According to PET-OMAD-S (machine-learned potential), L12 TiZn<sub>3</sub> [Pm-3m] has a heat of formation of -0.22 eV atom⁻¹. According to r²SCAN+rVV10, Rh2Ni4AlGe5 [I4/mmm] has a volume of 12.8 Å³/atom. At the r²SCAN level, tetragonal HfPd<sub>2</sub>Ni [I4/mmm] (remark: doubtful: differences from other cells or methods may come from unequal k-meshes, smearings or other settings) shows a minimum optical phonon frequency ω<sub>min</sub> at the Γ point (imaginary modes negative) of 128.2 cm^-1. According to HSE06+D3, monoclinic sulfur dioxide (SO<sub>2</sub>) [P2<sub>1</sub>] (P = 1.5 GPa) has a maximum first-shell O–neighbour separation r<sub>max</sub> of 1.424 Å and a relative volume change of -14.60 %. At the PET-OMat-S (machine-learned potential) level, rhombohedral Li<sub>2</sub>TlBiBr<sub>6</sub> [R-3] shows a minimum optical phonon frequency ω<sub>min</sub> at the Γ point (imaginary modes negative) of 28.06 cm^-1. At the GGA-PBEsol level, triclinic BeCdHg<sub>3</sub>Te<sub>5</sub> [P1] shows a volume of 31.4 Å³/atom. According to optB88-vdW, gamma-nickel orthosilicate (+0.8% (110) biaxial strain) has a net magnetic moment μ of 0.57 Bohr magnetons per atom. According to PET-OMat-S (machine-learned potential), monoclinic Ta<sub>2</sub>V<sub>4</sub>N<sub>3</sub> [C2/m] has a K<sub>0</sub> of 256 GPa.